When an O vacancy near the interface of HfSiO4 on Si(001) (0.4 Å into the amorphous HfSiO4 from interface 1, the upper (001) face of Si against HfSiO4, at a site bonded to 1 Hf + 1 Si) is calculated with HISS (remark: one site in one model; a lower structure may be missing; the same calculation in HSE06 missed its lab check), the transition level above valence band of Si (+2/0) is 0.13 eV.
When SiO2/Si(001) interface with a nearby oxygen vacancy (0.6 Å from interface 2 in a-SiO2, coordinated by 2 Si) is calculated with TASK (remark: one site in one model; one charge is only metastable; the same calculation in HSE06 missed its lab check), the transition level above valence band of Si (+2/+1) is -0.57 eV, the transition level above valence band of Si (+2/0) is -1.46 eV and the transition level above valence band of Si (+1/0) is -2.35 eV.
We ran HISS on the F-decorated O vacancy close to the interface of Si4O5N2 on Si(001) (distance from interface 1 into the amorphous Si4O5N2: 0.3 Å) (remark: one site in one model; the same calculation in HSE06 missed its lab check) and found that its transition level above valence band of Si (0/-1) is 1.21 eV.
When Al2O3/Si(001) interface with a nearby oxygen vacancy (Al2O3 on the top face of Si(001), site bonded to 2 Al plus 1 Si in the amorphous Al2O3, 1.4 Å from interface 1) is calculated with hybrid DFT (HSE06) (remark: one site in one model; a lower structure may be missing; this method missed its lab check), the transition level above valence band of Si (+2/+1) is 0.00 eV, the transition level below conduction band of Si (+2/+1) is 1.13 eV, the transition level above valence band of amorphous Al2O3 (+2/+1) is 2.30 eV and the transition level below conduction band of amorphous Al2O3 (+2/+1) is 3.14 eV.